Computed values

formula	space group	system	method	work function φ [eV]
Y$_2$ZrN$_3$(001) slab	I4/mmm	-	DFT-r2SCAN	1.70
BiTe$_2$(0001) slab	P$\bar{3}$m1	-	DFT-r2SCAN	5.22
Sc$_2$AgZn(103) slab	P4/mmm	-	DFT-r2SCAN	3.64
La$_3$IrC$_4$(100) slab	C2/m	-	r²SCAN+rVV10	2.83
LiGa$_2$Te$_4$(0001) slab	R$\bar{3}$m	-	r²SCAN+rVV10	4.75
Sc3Zr2Bi3	P63/mcm	(10-10) surface	r²SCAN+rVV10	3.97
Rh2HfSn	P63/mmc	(10-11) surface	DFT-r2SCAN	3.90
VNiB(150) slab	Cmcm	treated as non-magnetic	DFT-r2SCAN	4.78
Rb$_2$Co$_3$Ga$_{13}$(001) slab	Pmma	treated as non-magnetic	r²SCAN+rVV10	1.55
SmRu$_2$Si$_2$(112) slab	P4/nmm	-	DFT-r2SCAN	4.22
Ni$_3$B$_4$(010) slab	Immm	treated as non-magnetic	DFT-PBEsol	5.31
RbY12Ge10Te2	Cmmm	(010) surface	DFT-r2SCAN	2.21